Simulation summary

compound	system	functional	remark	Arrhenius activation energy Ea,des for desorption of the intact molecule, T = 250 °C [eV]	log10 of the first-order rate constant for molecular desorption in s⁻¹ at 150 °C	log10 of the first-order rate constant for molecular desorption in s⁻¹ at 250 °C	log10 of the first-order rate constant for molecular desorption in s⁻¹ at 350 °C
a-Si₃N₄ with 4.3 NH₂/nm² and 4.3 NH/nm²	dichlorobis(cyclopentadienyl)hafnium adsorbed on a full inhibitor layer of acetylacetone (enol) (bound by Hacac + NH2* → C5H7O2* + NH3; 3.4 per nm²), less one molecule per cell,, 1.16 nm² cell	transition-state theory on ωB97M-V//r2SCAN+rVV10	not checked against measurements; one patch of a glass that a learned potential made; the slab has a lower form; with estimated vibrations	1.00	5.7	8.0	9.5